## Al3 Nb1 (#139), point defect Sc_Nb
optB86b-vdW on r²SCAN geometries results
remark: not checked against measurements
dissolution energy of Sc with elemental bulk Sc and Nb as reference states: 0.40 eV

## Al1 Rh1 (#221), point defect Pt_Rh
PBEsol on r²SCAN geometries results
remark: not checked against measurements
dissolution energy of Pt with elemental bulk Pt and Rh as reference states: 0.50 eV

## C1 Ti1 (#225), point defect Ca_Ti, chemical potentials bounded by the elemental phases or spontaneous vacancy formation, competing compounds not considered
r2SCAN results
remark: not checked against measurements
heat of solution of bulk calcium at the Ti-rich limit: 4.40 eV
heat of solution of bulk calcium at the C-rich limit: 3.60 eV

## Ti5Si3 (P63/mcm), F trapped at a vacancy of Si, F next to 3 Ti, including the vacancy's formation, F taken from HF with release of H2, removed Si referred to the pure element
r2SCAN results
remark: not checked against measurements
heat of solution without zero-point correction: 2.50 eV
E_sol (with ZPE): 2.43 eV